Computed values

We ran GGA-PBEsol on ordered Mg0.2Zn0.8 (No. 12) and found that its DOS near EF (about ±0.4 eV) is 0.307 states/eV per atom.